| Formula | Symmetry | Case | Theory | Remark | Result |
|---|---|---|---|---|---|
| Y2ZnAl | Fm-3m | (110) surface, 5.0 Å film | mBEEF | - | workfunction 3.45 eV |
| triclinic CuAgHPS4 | #1 | - | r2SCAN meta-GGA | doubtful: two programs disagree under PBEsol | conduction-band effective mass 0.62 m_e |